{"formula": "Hf4MoAu3", "sg": "P4/mmm, no. 123", "xc": "DFT (r2SCAN)", "ρλ figure of merit along the worst transport axis [×10⁻¹⁶ Ω m²]": 14.8}